{"compound": "a-Ta2O5 surface, OH coverage 4.7 nm⁻²", "system": "reaction O-H* + AlMe2Cl → O-AlMeCl* + CH4 (first ligand exchange), 1.27 nm² simulation cell", "method": "RPBE//r²SCAN+rVV10", "remark": "not checked against measurements; includes a rearrangement after desorption; one patch of a glass that a learned potential made", "energy cost of desorbing the gaseous product from the surface [eV]": -0.79}
{"compound": "InAs (space group F-43m) doped with 5.6×10²⁰ cm⁻³ Si occupying 3.12% of the In sublattice", "system": "without spin-orbit coupling, r2SCAN+rVV10 cell size and shape kept as before doping, periodically spaced neutral dopants", "method": "TASK on r²SCAN geometries", "remark": "not checked against measurements", "band velocity at the Fermi surface normalized to the undoped band's (corrected for the dopant array's band folding)": 0.96, "Bloch spectral weight of the unfolded band at the Fermi level EF [%]": 84, "fraction of the band's weight on silicon at the Fermi surface [%]": 2.9, "percentage contribution of the replaced atom to the undoped band at the Fermi level [%]": 1.8}
{"compound": "the Si adatom on Si-terminated I4/mmm Pt2Si(001)", "system": "ideal cut, lowest-energy termination", "method": "RPBE", "remark": "the same calculation in r2SCAN missed its lab check on pure metals' adatoms; this ideal face wouldn't be stable in equilibrium", "migration activation energy [eV]": 0.19, "Ea of diffusion, formation energy included, stoichiometric crystal at 300 °C [eV]": 2.00}
{"compound": "nitrogen in-diffusion at Ir(100)", "system": "θ_N = 1.7 atoms/nm², lowest surface minimum → lowest subsurface minimum ≤ 2.15 Å deep", "method": "rev-vdW-DF2", "remark": "the real surface reconstructs, unlike this one", "energy barrier for the entire pathway, neglecting zero-point vibrational energy [eV]": 2.54}
{"compound": "alpha-quartz SiO2", "system": "H in an interstitial position adjacent to Hf substituting for Si, net spin moment: 1 μB for charge 0, 0 μB for charge -1, metastable defect configuration for charge -1", "method": "DD-r²SCAN", "remark": "one charge is never the lowest (negative U); such values missed their lab check", "reorganisation energy λ for q = 0, starting at the q = -1 equilibrium geometry [eV]": 2.06, "reorganisation energy λ for q = -1, starting at the q = 0 equilibrium geometry [eV]": 2.25}
{"compound": "diamond-cubic Ge", "space_group": "Fd-3m, #227", "system": "substitutional Co dopant, net magnetization 2 μB (q = -1), 3 μB (q = -2)", "method": "DD-r²SCAN", "remark": "depends on the cell's size; this level is far from its measurements; such values missed their lab check", "vertical emission energy for radiative capture of an electron by the defect in charge state -1 [eV]": 0.34, "Franck-Condon photoionization energy for electron release from charge -2 [eV]": 0.39, "classical (Franck-Condon) emission energy for radiative hole capture at charge -2 [eV]": 0.31, "vertical photoionization energy for hole emission from charge state -1 [eV]": 0.37}
{"compound": "rebonded SB steps on clean Si(001)-(2×1)", "system": "reaction SbH3(g) → SbH2* + H* (dissociative adsorption) at two neighbouring rebonded atoms at a step's foot (bare Si and bare Si), 4.73 nm² simulation cell", "method": "HSE06-D3(BJ)//r²SCAN+rVV10", "remark": "not checked against measurements; a structure isn't fully relaxed; the steps were kept buckled, though a level form with spins is lower in some methods", "E(product) − E(separated reactants) [eV]": -2.93}
{"compound": "NO adsorbed on Ru(10-11)", "method": "rev-vdW-DF2", "shortest N–Ru bond length between adsorbate and surface [Å]": 1.96, "shortest O–Ru bond length between adsorbate and surface [Å]": 2.14, "N–O bond length in the adsorbate [Å]": 1.38}
{"compound": "Al(N(CH3)2)2(CH3) adsorbed on Al-terminated γ-TiAl(110)", "method": "RPBE//rev-vdW-DF2", "remark": "the same calculation in rev-vdW-DF2 missed its lab check", "energy of adsorption (negative = exothermic) [eV]": -1.22, "energy of formation from Al(s), CH4(g), NH3(g) and H2(g) [eV]": 3.70}
{"compound": "Ti2GeC MAX phase", "space_group": "P6_3/mmc, #194", "system": "r²SCAN geometry", "method": "r²SCAN + SOC + Boltzmann transport with a constant mean free path", "remark": "not checked against measurements", "three-axis-averaged transverse orbital Δρ/ρ(0) at Bℓ = 100 T nm (ℓ the mean free path) [%]": 3.3, "three-axis-averaged transverse orbital Δρ/ρ(0) at Bℓ = 1000 T nm (ℓ the mean free path) [%]": 58, "longitudinal orbital magnetoresistance Δρ/ρ at Bℓ = 100 T nm, averaged over three axes [%]": 0.27, "longitudinal orbital magnetoresistance Δρ/ρ at Bℓ = 1000 T nm, averaged over three axes [%]": 4.4}
{"compound": "3C-SiC:Bi (F-43m, 1.56% of C sites, [Bi] = 7.6×10²⁰ cm⁻³)", "system": "neutral dopants on a regular lattice, r2SCAN cell of the dopant-free crystal, SOC off", "method": "HSE06 on r²SCAN geometries", "remark": "not checked against measurements", "shift of the conduction band minimum on doping, referenced to the host atomic cores [eV]": -0.113, "spectral weight retained by the conduction band edge [%]": 97, "Bi share of the CB edge [%]": 2.1}
{"compound": "Ir2SrB2", "space_group": "Fddd, #70", "system": "r2SCAN-optimized geometry with lattice parameters a < b < c", "method": "r²SCAN + Boltzmann transport with a constant mean free path", "remark": "not checked against measurements", "three-axis-averaged transverse orbital Δρ/ρ(0) at Bℓ = 100 T nm (ℓ the mean free path) [%]": 1.9, "three-axis-averaged transverse orbital Δρ/ρ(0) at Bℓ = 1000 T nm (ℓ the mean free path) [%]": 59, "longitudinal orbital magnetoresistance Δρ/ρ at Bℓ = 100 T nm, averaged over three axes [%]": 0.80, "longitudinal orbital magnetoresistance Δρ/ρ at Bℓ = 1000 T nm, averaged over three axes [%]": 14}